Calculated properties

In the lab, SiC (cubic, beta, F-43m) shows a formation enthalpy of -65.3 kJ/mol, or -0.338 eV/atom (298.15 K). With PBE, we obtain for 33R-carborundum in R3m, rhombohedral an E_form of -0.27 eV/atom.
Calculations on TaNbRu2 in P4mm (+4.5% biaxial strain in the (110) plane) with r²SCAN yield a unit cell dimension a of 3.046 Å, a lattice constant c of 28.52 Å, a mass per unit volume of 12.01 g/cm3, an average distance from each atom to its closest neighbor of 2.652 Å, a distance from ruthenium to the closest atom in its first coordination shell of 2.589 Å and a longest Ru bond length in the first coordination shell of 3.484 Å.
With PET-OMat-S (machine-learned potential), we obtain for VPtSe4 in P2/m, monoclinic (P = 6 GPa) a cell volume per atom of 19.4 A^3/atom.
With RPBE, we obtain for TiNbO4 in I-4m2 (+1.2% biaxial strain in the (001) plane) a computed E_gap of 0.00 eV.
With Stillinger-Weber (force field), we obtain for ordered HgS0.5Se0.5 in P3m1, trigonal (biaxial ε∥ = -3.6%, (0001) plane) a strain energy per atom of 21.91 meV atom⁻¹ and an average in-plane normal stress (+ tensile, − compressive) of -3.753 GPa.
With HSEsol, we obtain for BiVSe4 in Cmcm, orthorhombic a computed smallest valence-to-conduction band gap at the same k-point of 0.970 eV.
With WC, we obtain for delta-TaN in Fm-3m a density of states within about 0.2 eV of the Fermi energy of 0.426 states/eV per atom.
Calculations on Sr2CaMoO6 in I4/m with r²SCAN+D3(BJ) yield a conduction-band effective mass of 1.04 m_0.
With PBEsol, we obtain for Ti3Ag in Pm-3m, cubic (remark: doubtful: differences from other cells or methods may come from unequal k-meshes, smearings or other settings) a largest atomic spin magnetic moment of 0.000 μ_B.
Calculations on HgZnSiSe2S2 in P-4, tetragonal (biaxial ε∥ = +3%, (110) plane) with PBEsol yield a cell volume per atom of 23.8 A^3/atom.
Calculations on monoclinic tungstia in P21/c, monoclinic with revTPSS (remark: doubtful: the cell's symmetry or starting geometry may have kept it from a lower structure) yield a directional harmonic mean hole mass ⟨1/mh*⟩⁻¹ of 1.617 m_0.
Calculations on CoNi3B2 in Fmm2, orthorhombic (under uniaxial strain of +3% in the [001] direction, other dimensions fixed) with PBE yield a density of states within about 0.2 eV of the Fermi energy of 0.773 states/eV per atom, a spin polarisation in the vicinity of the Fermi level of -17.45 %, a largest atomic spin magnetic moment of 0.746 μ_B, a strain energy per atom of 10.15 meV atom⁻¹ and a uniaxial stress (tension positive) of 11.79 GPa.